First-principles data

compound; symmetry; functional; electrons per atom (filled shells, In 5p); band centre from the Fermi level (filled shells, In 5p) [eV]; electrons per atom (filled shells, Ga 4s); band centre from the Fermi level (filled shells, Ga 4s) [eV]; electrons per atom (filled shells, Ga 4p); band centre from the Fermi level (filled shells, Ga 4p) [eV]
Ga1 In1 Pd1 Zn1; I4mm; r2SCAN; 2.3; -3.63; 1.2; -6.47; 2.1; -3.52